First-principles data

- Ge dangling bond (backed by two Si and one Ge) with N in place of the Ge near the interface of SiO2 on relaxed Si0.5Ge0.5(001), distance from interface 1 into the Si0.5Ge0.5: 1.4 Å: HSE06 (remark: one site in one model) net spin moment (charge state 0) 0.00 μB, length of the N atom's shortest bond, to Si (charge state 0) 1.786 Å, intrinsic atomic orbital (IAO) charge of the N atom (charge state 0) -0.95 e
- Al substituting for the C atom at a dangling-bond site (three Si back bonds) near the interface between SiO2 and the polar faces of 4H-SiC, 0.9 Å inside 4H-SiC from interface 2, SiO2/4H-SiC on the (000-1) C face: HSE06 (remark: one site in one model; its depth differs with its charge) net spin moment (charge state +4) 0.00 μB, length of the Al atom's shortest bond, to O (charge state +4) 1.765 Å, intrinsic atomic orbital (IAO) charge of the Al atom (charge state +4) 1.50 e
- O interstitial impurity inside a free-standing trigonal-prismatic (2H) MoTe2 monolayer: HSE06 (remark: may be a broken-symmetry spin state; such sites, shapes and spins missed their lab check) net spin moment (charge -1) 1 μB
- O vacancy with added N near the interface of amorphous Al2O3 on β-Ga2O3(-201), at a depth of 1.1 Å in amorphous Al2O3 from interface 1: HSE06 (remark: one site in one model) net spin moment (charge state 0) 1 μB, length of the N atom's shortest bond, to Al (charge state 0) 1.874 Å, intrinsic atomic orbital (IAO) charge of the N atom (charge state 0) -0.73 e, largest Hirshfeld spin of one atom, on N (charge state 0) 0.76 μB
- O vacancy with added N near the interface of orthorhombic Hf0.5Zr0.5O2(100) on amorphous Al2O3, at a depth of 0.0 Å in amorphous Al2O3 from interface 1: HSE06 (remark: one site in one model) net spin moment (charge state 0) 1 μB, length of the N atom's shortest bond, to Al (charge state 0) 2.040 Å, intrinsic atomic orbital (IAO) charge of the N atom (charge state 0) -0.72 e, largest Hirshfeld spin of one atom, on N (charge state 0) 0.70 μB
- an extra Sc atom in hydrogenated amorphous silicon carbide (SiC:H) with 42% H, charge +1, mean over cells: r2SCAN (remark: the glass is a bond-switching model) net spin moment (at the transition state of migration) 0.0 μB, distance from Sc to its nearest atom (at the transition state of migration) 1.86 Å, strain energy of the glass (at the transition state of migration) 3.14 eV
- F on Se's site in free-standing monolayer WSe2 (2H) under 2% biaxial compression: HSE06 (remark: such sites, shapes and spins missed their lab check) net spin moment (charge +1) 0.0 μB, distance from the F atom to its nearest neighbour, W (charge +1) 2.19 Å, Bader charge of the F atom (charge +1) -0.75 e, net spin moment (charge 0) 1 μB, distance from the F atom to its nearest neighbour, W (charge 0) 2.13 Å, Bader charge of the F atom (charge 0) -0.76 e
- an O vacancy with added H near the interface of amorphous HfO2 on monolayer MoS2, 1.1 Å into the amorphous HfO2 from interface 1: HSE06+D3(BJ) (remark: one site in one model; the passivant doesn't stay bonded at the defect) net spin moment (charge state +3) 0.00 μB, length of the H atom's shortest bond, to O (charge state +3) 1.002 Å, intrinsic atomic orbital (IAO) charge of the H atom (charge state +3) 0.37 e